We ran GGA-PBE on the (001) Ti2Pd3 surface (space group Cmcm) (4.6 Å slab) and found that its nearest-neighbor distance averaged over all atoms is 2.535 Å, its extent of the slab's atomic coordinates along the surface normal is 2.301 Å and its shortest interatomic distance is 2.521 Å.
We ran GGA-PBEsol on ScAl2In3N6 (space group C2/m) and found that its static dielectric constant ε0 is 36.